DFT results

* FePt (100) surface (space group C2/m, #12), film thickness 8.6 Å: vdW-DF2 magnetic moment 1.66 Bohr magnetons per atom